Calculated properties

## chalcopyrite ZnSiAs2
Boltzmann equation in r²SCAN results
share of the lattice thermal conductivity that is tunnelling between modes at 300 K by the Boltzmann equation in r2SCAN: 0.72 %
ratio of the best direction's lattice thermal conductivity to the worst's at 300 K by the Boltzmann equation in r2SCAN: 1.08
lattice thermal conductivity in its worst direction at 300 K by the Boltzmann equation in r2SCAN: 20.90 W/(m K)
mean width of the phonons, as a share of their frequency, at 300 K by the Boltzmann equation in r2SCAN: 0.46 %
mean lattice thermal conductivity at 300 K by the Boltzmann equation in r2SCAN: 22.01 W/(m K)
lab value: thermal conductivity 14 W/(m K) (298 K)

## Sr3CaHf4O12 (space group Pm)
HSE06 results
calculated band gap: 5.91 eV

## ordered Mg0.2Hg0.4Cd0.4Te (space group I-4m2, tetragonal)
r²SCAN's bands fitted to HSE06's (with spin-orbit coupling) results
band gap of the bands used, in HSE06 with spin-orbit coupling: 0.77 eV

## NaCuZrS3 (space group Cmcm, orthorhombic)
r2SCAN results
density: 3.89 g/cm³
energy above competing phases: -17 meV/atom
cohesive energy: 4.66 eV/atom

## La3ScSe6 (space group R-3, rhombohedral)
r²SCAN+rVV10 results
lattice thermal conductivity in its best direction at 300 K by the Boltzmann equation in r2SCAN: 2.03 W/(m K)

## HgAsP (space group P3m1, trigonal)
optB86b-vdW results
net magnetic moment: 0.00 μB/atom

## Rh7Pd6 (space group R-3m, rhombohedral)
r2SCAN results
net magnetic moment: 0.65 μB/atom

## ZnSb2F8 (space group P21/c, monoclinic)
optB86b-vdW results
net magnetic moment: 0.00 μB/atom

## Hf3BN2 (space group Cmcm, orthorhombic)
r2SCAN results
logarithmic mean energy of the phonons that couple in r2SCAN: 24.2 meV
London penetration depth without defects in r2SCAN: 53 nm
coherence length without defects in r2SCAN: 218 nm
spread of the superconducting gap over the Fermi surface in r2SCAN: 84 %
product of λ and the phonons' mean square energy in r2SCAN: 883 meV²
depairing current density without defects: 16.6 MA/cm²

## NaHgF3 (space group Pnma, orthorhombic)
rev-vdW-DF2 results
volume: 15.2 Å³/atom

## ordered HoGe0.25Si0.75 (space group Pmm2, orthorhombic), (100) slab
r2SCAN results
surface energy: 1.25 J/m2

## Sc4C3 (space group I-43d), temperature: 300
HSE06 results
lattice thermal conductivity in its best direction at 300 K by the Boltzmann equation in HSE06: 11.76 W/(m K)
share of the heat-carrying phonons' scattering that is by four-phonon collisions at 300 K by the Boltzmann equation in HSE06: 11.4 %
free path beyond which half of the heat is carried at 300 K by the Boltzmann equation in HSE06: 23.3 nm
lattice thermal conductivity along a at 300 K by the Boltzmann equation in HSE06: 11.76 W/(m K)
lattice thermal conductivity along b at 300 K by the Boltzmann equation in HSE06: 11.76 W/(m K)
lattice thermal conductivity along c at 300 K by the Boltzmann equation in HSE06: 11.76 W/(m K)

## RhCd2Pb (space group Fm-3m, cubic)
r2SCAN results
formation energy: 0.17 eV/atom

## Cd3BeSe4 (space group I-42m)
HSE06 results
calculated band gap: 2.07 eV

## Ba2NiWO6 (space group Fm-3m), temperature: 300
r²SCAN+U results
remark: without scattering by spins
lattice thermal conductivity in its best direction at 300 K by the Boltzmann equation in r2SCAN+U: 6.19 W/(m K)
mean lattice thermal conductivity with one isotope of each element at 300 K by the Boltzmann equation in r2SCAN+U: 6.26 W/(m K)
lattice thermal conductivity along a at 300 K by the Boltzmann equation in r2SCAN+U: 6.19 W/(m K)
lattice thermal conductivity along b at 300 K by the Boltzmann equation in r2SCAN+U: 6.19 W/(m K)
lattice thermal conductivity along c at 300 K by the Boltzmann equation in r2SCAN+U: 6.19 W/(m K)

## ZnRuO4 (space group P2/c, monoclinic)
r2SCAN results
shear modulus: 62 GPa
Young's modulus: 164 GPa